W substituting for Al at the Σ11 (113)[1-10] symmetric tilt grain boundary in L12 Al3Sc, 0.9 solute atoms per nm² by r2SCAN → min. W-Al interatomic distance, d_min 2.82 Å, min. W-Sc interatomic distance, d_min 2.89 Å, Q_Bader of solute W -1.81 e, Δδ_n (normal expansion, relative to clean GB) 0.01 Å